- NiPt(112̄0) [#187], slab thickness = 8.2 Å: MACE-MPA-0 (machine-learned potential) surface formation energy 1.90 J/m^2
- perovskite CsCdF₃: GGA-PBE calculated largest energy gap near the Fermi level 3.210 eV, calculated electronic gap between occupied and empty levels 3.210 eV